Computed values

Compound; System; Theory; Remark; Zn 1s XPS binding energy shift (initial-state approximation) referenced to the mean of all Zn sites in the defect-free film [eV]; Initial-state Zn 1s core-level shift (CLS) from the same atom's binding energy in the pristine structure [eV]
amorphous gallium-zinc oxide (1:5 Ga:Zn); "Zn atom (bonded to 4 O; 2.96 Å from the defect) at an O vacancy holding two H (charge +2; as one H on metal and a hydroxyl; the missing O was bonded to 4 Zn; nearest metals Zn at 1.9 Å, Zn at 1.9 Å, Zn at 2.3 Å, Zn at 2.9 Å and Zn at 3.1 Å)"; r²SCAN; "not checked against measurements; a learned potential made the glass; without the cell's charged background, about 0.2 eV higher per unit of positive charge; with the core hole its sign may differ"; 0.19; 0.04